{"formula": "Zr2N", "sg": "No. 164", "xc": "r²SCAN", "shear modulus G [GPa]": 74, "Young's modulus (Y) [GPa]": 193}